DFT results

Compound & Space group & Theory & Result \\
\hline
CaLa3Y2Se6 & C2/m & r2SCAN+rVV10 & mean atoms-in-molecules (AIM) basin volume for Ca 13.4 Å^3; mean atoms-in-molecules (AIM) basin volume for La 23.7 Å^3; mean atoms-in-molecules (AIM) basin volume for Y 16.1 Å^3; mean atoms-in-molecules (AIM) basin volume for Se 32.7 Å^3 \\
Pd₅Pt₄Si₄ & I4/m & r2SCAN & CIE L* 79; a* (CIELAB colour) -1; color parameter b* 6; C* (CIELAB color) 6 \\
ZrCoSi & P4/nmm & r2SCAN & modulus of rigidity 105 GPa; Young's modulus of elasticity 256 GPa; Poisson's ratio 0.21; density ρ 6.60 g/cm3; hydrostatic bulk modulus 149 GPa; elastic anisotropy index Aᵁ 0.48 \\
Ti5Fe4Ni & P4/mmm & r2SCAN & σ_abs/V for a small spherical nanoparticle in water at λ = 400–700 nm 9.5 μm²/μm³; σ_abs/V for a small spherical nanoparticle in water at λ = 700–1350 nm 4.9 μm²/μm³ \\
Y8C3O2 & C2/m & r2SCAN & 4d orbital population per Y atom (occupied states) 1.8; Y 4d-band center vs. E_F (occupied states) -2.22 eV; 2p orbital population per C atom (occupied states) 3.3; C 2p-band center vs. E_F (occupied states) -2.20 eV; 2p orbital population per O atom (occupied states) 4.9; O 2p-band center vs. E_F (occupied states) -5.54 eV \\
CoZn & Pmma & r2SCAN & Fermi-level density of states 0.67 per eV per atom \\
AgHg(SO₄)₂ & C2/m & r2SCAN & effective mass of electrons along the crystallographic b axis 2.6 m_e; m_e* (19° from [101]) 17 m_e; m_e* (11° from [10−1]) 33 m_e \\
ZrAt₂ & P2₁/m & r2SCAN+rVV10 & 4d orbital population per Zr atom (occupied states) 3.2; mean energy of the filled zirconium 4d states measured from the valence band edge -1.98 eV; 6p orbital population per At atom (occupied states) 5.1; mean energy of the filled astatine 6p states measured from the valence band edge -3.88 eV \\